Simulation summary

DFT (r2SCAN) predicts that the (100) surface of MgHf2O5 (space group Cmcm, #63) (terminated by MgHf2O5 over MgHf2O5) has an outer atoms move out from slab middle (Hf) of -0.07 Å and an outer atoms move out from slab middle (Mg) of -0.17 Å.
r2SCAN+rVV10 predicts that the (010) surface of C10H18N2O7 (space group Pc, #7) (terminated by half a plane of H over HO (out of CHO), H (out of CH), CH, CH (out of CH2), C (out of CH3), H, O, C (out of CON), ON (out of CON), 3 H (out of CH3), H (out of CH2), C (out of CH), C (out of CHO), H, half a plane of H and H) has an outer atoms move out from slab middle (H) of -0.21 Å.
r2SCAN+rVV10 predicts that the (041) surface of NpI3 (space group Cmcm, #63) (terminated by I over I, I, Np and I) has an outer atoms move out from slab middle (I) of -0.34 Å.
DFT (r2SCAN) predicts that the (001) surface of ZrIrSi (space group Pnma, #62) (terminated by Ir over Si) has an outer atoms move out from slab middle (Ir) of -0.32 Å.
r2SCAN+U predicts that the (0001) surface of YCrTeO6 (space group P-31c, #163) (terminated by half a plane of Y over 3 O) has an outer atoms move out from slab middle (Y) of -1.31 Å.
r2SCAN+rVV10 gives the (10-1) surface of CsAuCl4 (space group C2/c, #15) (terminated by Cl over Cl and CsAu) an outer atoms move out from slab middle (Cl) of 0.00 Å.
DFT (r2SCAN) gives the (0001) surface of V6C2N (space group P-31m) (ending in half a plane of N over 3 V) an outer atoms move out from slab middle (N) of -0.23 Å.
DFT (r2SCAN) predicts that the (100) surface of Ag5(PO4)Te (space group P4/nmm) (ending in 2 Ag over O) has an outer atoms move out from slab middle (Ag) of -0.37 Å.
r2SCAN+U predicts that the (100) surface of K2V3O8 fresnoite (terminated by O over K) has an outer atoms move out from slab middle (O) of -0.19 Å.
DFT (r2SCAN) gives the (110) surface of La2YSi2 (space group P4/mbm) (ending in half a plane of Y over La) an outer atoms move out from slab middle (Y) of -0.17 Å.
DFT (r2SCAN) predicts that the (11-1) surface of Zn3Ta2O8 (space group C2/c, #15) (terminated by 2 O over Zn and ZnTaO) has an outer atoms move out from slab middle (O) of -0.03 Å.
DFT (r2SCAN) gives the (11-1) surface of Ca4IrGa (space group C2/c, #15) (terminated by Ca over Ca and Ir) an outer atoms move out from slab middle (Ca) of -0.52 Å.
DFT (r2SCAN) predicts that the (100) surface of MgIn (space group P4/mmm, #123) (terminated by half a plane of In over Mg) has an outer atoms move out from slab middle (In) of -0.14 Å.
DFT (r2SCAN) gives the (0001) surface of LaZnSn (space group P6_3/mmc, #194) (terminated by half a plane of La over Sn) an outer atoms move out from slab middle (La) of -0.45 Å.
DFT (r2SCAN) predicts that the (001) surface of SrAuIn (space group Pnma, #62) (terminated by Sr over Au) has an outer atoms move out from slab middle (Sr) of 0.01 Å.
r2SCAN+U+rVV10 gives the (001) surface of Rb3Mn2Cl7 (space group I4/mmm, #139) (terminated by Cl over Rb) an outer atoms move out from slab middle (Cl) of -0.02 Å.